| crystal | case | theory | remark | result |
|---|---|---|---|---|
| the reaction BHOH* → BOH* + H* on Ru(0001) | - | RPBE//rev-vdW-DF2 | not checked against measurements; a bond is so stretched that an adsorbate may be little more than its pieces | energy change of the surface reaction, each species adsorbed on its own -0.16 eV |
| clean molybdenum (110) surface | reaction pyrrole → NC4H4* + H* (by N-H scission), 1.12 nm² cell | optB88-vdW//r2SCAN+rVV10 | not checked against measurements | annealed-surface reaction energy, separated reactants to adsorbed products -2.52 eV |